First-principles data

| formula | symmetry | method | result |
|---|---|---|---|
| Cr4 Cu3 O12 Zn1 | Im$\bar{3}$ | r²SCAN+U | Cu–O nearest-neighbor distance 1.86 angstrom; Cr–O nearest-neighbor distance 1.93 angstrom; Zn–O nearest-neighbor distance 2.54 angstrom |
| Ce2 Mn1 S6 Tl3 | C2/m | r²SCAN+rVV10 | Mn–S nearest-neighbor distance 2.65 angstrom; Ce–S nearest-neighbor distance 2.77 angstrom; Tl–S nearest-neighbor distance 3.18 angstrom |